Calculated properties

When the reaction O-GaEt2* + N2H4 → O-GaEt(NHNH2)* + C2H6 (co-reactant's ligand exchange; following O-H* + GaEt3 → O-GaEt2* + C2H6; the grafted Ga is bonded to one O and one OH of the surface) on α-cristobalite SiO2(101) with 4.9 single silanols per nm² (1.63 nm² cell) is calculated with transition-state theory on HSE06-D3(BJ)//r²SCAN+rVV10 (remark: r2SCAN+rVV10 missed its lab check on barriers), the base-10 logarithm of the forward reaction rate constant (s⁻¹) from the adsorbed complex at 100 °C is -2.8, the base-10 logarithm of the forward reaction rate constant (s⁻¹) from the adsorbed complex at 200 °C is 0.5, the base-10 logarithm of the forward reaction rate constant (s⁻¹) from the adsorbed complex at 300 °C is 2.6 and the base-10 logarithm of the forward reaction rate constant (s⁻¹) from the adsorbed complex at 400 °C is 4.1.